DFT results

DFT (r2SCAN) run on LaCoBr [P-3m1, #164] finished: formation enthalpy = -1.1 eV atom⁻¹
r2SCAN+U+rVV10 run on W3Mo2Cl15 [C2/m] finished: formation enthalpy = -1.1 eV atom⁻¹
r2SCAN+D4 run on CuGa₆Sb₇Te₈Cl₂₄ [P-1, #2] finished: formation enthalpy = -0.9 eV atom⁻¹
r2SCAN+U run on CsK2Fe3F12 [Pmma] finished: formation enthalpy = -2.8 eV atom⁻¹
DFT-PBE run on TiFe2Co [F-43m] finished: formation enthalpy = -0.2 eV atom⁻¹
DFT-PBE run on Ba2Cd2Bi2Te [R-3m] finished: formation enthalpy = -0.8 eV atom⁻¹
DFT (r2SCAN) run on CaCdSiS₄ [I-4, #82] finished: formation enthalpy = -1.2 eV atom⁻¹
DFT-PBE run on DySF [Pnma, #62] finished: formation enthalpy = -3.0 eV atom⁻¹
DFT-PBE run on CeB3 [P4/mbm] finished: formation enthalpy = -0.4 eV atom⁻¹
r2SCAN+U run on CoMnTi₂O₆ [P1, #1] finished: formation enthalpy = -2.6 eV atom⁻¹
DFT-PBE run on CeSi₅ [Immm, #71] finished: formation enthalpy = -0.2 eV atom⁻¹
DFT-PBE run on Fe₃CoN [Pm-3m, #221] finished: formation enthalpy = 0.0 eV atom⁻¹
DFT (r2SCAN) run on UNi₂Al₃ [P6/mmm, #191] finished: formation enthalpy = -0.5 eV atom⁻¹
r2SCAN+U run on Ba₂CrWO₆ [I4/mmm, #139] finished: formation enthalpy = -2.8 eV atom⁻¹
DFT (r2SCAN) run on Pb₃MnS₄ [P4/nmm, #129] finished: formation enthalpy = -0.7 eV atom⁻¹
DFT (r2SCAN) run on Rh₂CoGe [I4/mmm, #139] finished: formation enthalpy = -0.3 eV atom⁻¹
DFT (r2SCAN) run on CeNi2As2 [P4/nmm] finished: formation enthalpy = -0.9 eV atom⁻¹
r2SCAN+rVV10 run on KCuHgI₄ [I-4, #82] finished: formation enthalpy = -0.7 eV atom⁻¹
DFT (r2SCAN) run on ThSbN [P4/nmm] finished: formation enthalpy = -1.1 eV atom⁻¹
DFT-PBE run on Li₂LaTe₂ [I4/mmm, #139] finished: formation enthalpy = -1.2 eV atom⁻¹
DFT-PBE run on Pb₂AlF₇ [Cc, #9] finished: formation enthalpy = -2.8 eV atom⁻¹
DFT (r2SCAN) run on Li₂NbH₇ [P1, #1] finished: formation enthalpy = -0.3 eV atom⁻¹
r2SCANh run on defect chalcopyrite CdGa₂S₄ [I-4, #82] finished: formation enthalpy = -0.9 eV atom⁻¹
DFT (r2SCAN) run on SrPrNiO4 [Cmmm] finished: formation enthalpy = -2.6 eV atom⁻¹